We ran r2SCAN+D4 on CuI2LaO (P4/nmm, No. 129) and found that its volume per atom is 27 Å³/atom. When SrMgSbAs (P4/nmm) is calculated with r2SCAN, for the best-conducting or the mean polarisation (remark: above a zero of ε1 at 2.04 eV that is too damped to count), the lowest plasmon resonance energy (max-conductivity or avg. polarization) is 13.34 eV. We ran r2SCAN+rVV10 on NaCaBiSe3 (C2/m) and found that its calculated band gap E_g is 2.0 eV. When BrSeSr (P21/c, No. 14) is calculated with HSE06, the calculated band gap E_g is 1.8 eV. We ran r2SCAN on AcInSb2 (Cmcm) and found that its volume per atom is 34 Å³/atom. We ran PBEsol on CaGaLi (Pnma, No. 62) and found that its calculated band gap E_g is 0.0 eV. When La4N2O2Se (R3m, No. 160) is calculated with r2SCAN, the enthalpy of formation is -2.5 eV per atom. We ran r2SCAN on CdGa2Pt3 (P6/mmm, No. 191) and found that its smallest principal value of the phonon-limited resistivity tensor at 300 K is 4.67 μΩ cm, its electrical resistivity anisotropy ratio (max/min) is 5.56, its ρ_ph(77 K) from Ziman's formula with r2SCAN is 2.12 μΩ cm, its phonon-limited temperature coefficient of resistivity α (r2SCAN, 300 K) is 0.35 % per K, its Drude relaxation time at 300 K (r2SCAN) is 13.4 fs and its plasma energy ħω_p (r2SCAN) is 5.94 eV. We ran rev-vdW-DF2 on CaSi2H4I2 (C2/m) and found that its calculated smallest valence-to-conduction band separation at the same k-point is 2.93 eV. When H6HfNa2 (P-62m, No. 189) is calculated with r2SCAN, the calculated band gap E_g is 4.1 eV. We ran optB86b-vdW on GeScTe3 (R-3, No. 148) and found that its calculated smallest valence-to-conduction band separation at the same k-point is 0.79 eV. We ran a learned potential, Reuss's bound at 300 K, on a structure that the potential relaxed and DFT didn't on Co2Fe2LiP12 (C2/m, No. 12) and found that its Reuss-averaged bulk modulus B_R at 300 K (ML potential) is 146.9 GPa. We ran HSE06 on BLi2N2Na (I4/mmm, No. 139) and found that its ε_∞ is 3.19, its min ω_opt(Γ) is -29 cm⁻¹ and its top of the phonon spectrum at Γ with the LO–TO correction applied is 1861 cm⁻¹. When CaRhN (P42/mmc) is calculated with r2SCAN, the density ρ is 5.39 g cm⁻³, the E_compound − E_competing phases is -107 meV/atom, the cohesive energy of the solid is 4.82 eV per atom and the D(E_F) is 0.42 per eV per atom. When Hf2Ir5Ni (P4/mmm, No. 123) is calculated with r2SCAN, the enthalpy of formation is -0.8 eV per atom. We ran r2SCAN on YZr2N3 (I4/mmm) and found that its enthalpy of formation is -1.9 eV per atom. We ran r2SCAN, of the electrons alone, at long wavelengths on Ca13Mg8O42Te7 (Cm, No. 8) and found that its refractive index is 1.853 and its birefringence δ is 0.021. When Mo2O15Te2W (R3c, No. 161) is calculated with r2SCAN (remark: without LO-TO splitting), the highest phonon wavenumber at q = 0 (without LO–TO splitting) is 1004 cm⁻¹. When AsBaS3 (P21/c, No. 14) is calculated with r2SCAN, the density ρ is 3.65 g cm⁻³, the E_compound − E_competing phases is -1 meV/atom and the cohesive energy of the solid is 3.92 eV per atom. We ran r2SCAN, of the electrons alone on F13Hf2Na5 (C2/m, No. 12) and found that its refractive index is 1.421 and its birefringence δ is 0.009. We ran r2SCAN on As6O24SrZr4 (R-3, No. 148) and found that its ε_∞ is 3.06, its min ω_opt(Γ) is 45 cm⁻¹, its top of the phonon spectrum at Γ with the LO–TO correction applied is 1024 cm⁻¹ and its average frequency ω_avg of the polar lattice vibrations is 88 cm⁻¹. We ran r2SCAN on monoclinic CdO6Sr2W and found that its density ρ is 6.90 g cm⁻³, its E_compound − E_competing phases is -14 meV/atom and its cohesive energy of the solid is 5.60 eV per atom. When Pb2Pt3Te2 (P-3m1, No. 164) is calculated with r2SCAN+rVV10, the volume per atom is 23 Å³/atom. We ran phonons at Γ and the response to a field (r2SCAN) on GaN2P (Cc, No. 9) and found that its total (electronic + ionic) dielectric constant passed to AMSET is 8.8 and its effective phonon energy for polar optical scattering is 66 meV.